Simulation summary

[DD-PBE0 on HSE06 geometries] zinc-blende GaAs in #216, Ga-site Ta, charge 0, spin 1, about Td symmetry, nucleus: Ga with 4 As at 2.45 to 2.46 Å, 4.04 Å from the atom with the most spin, mean of 12 alike: Voronoi spin population of the atom = 0.022 electrons
[PBEsol on HSE06 geometries] HfSiO4 in #141, Al-F pair (Al_{Si}–F_{O}), charge +1, spin 1/2, about C1 symmetry, nucleus: Hf with 8 O at 2.05 to 2.29 Å, 2.2 Å from the atom with the most spin: Voronoi spin population of the atom = -0.007 electrons
[DD-PBE0 on HSE06 geometries] baddeleyite-type HfO2, Ti-O pair (Ti_{Hf}–O_{i}), charge -1, spin 1/2, about C1 symmetry, nucleus: Hf with 8 O at 2.05 to 2.33 Å, 2.12 Å from the atom with the most spin (remark: this charge is never the stable one): Voronoi spin population of the atom = -0.015 electrons
[hybrid DFT (HSE06)] wurtzite ZnO, Ag-S pair (Ag_{Zn}–S_{O}), charge 0, spin 1/2, about C3v symmetry, nucleus: Ag with 3 O at 2.19 to 2.21 Å and 1 S at 2.32 Å, part of the defect and with the most spin: Voronoi spin population of the atom = 0.352 electrons, integrated s spin density inside the atomic PAW sphere = -0.005 electrons, PAW-sphere p spin population of the atom = 0.005 electrons, atomic d spin population ρd (PAW sphere) = 0.342 electrons, Nf↑ − Nf↓ in the atom's PAW sphere = 0.001 electrons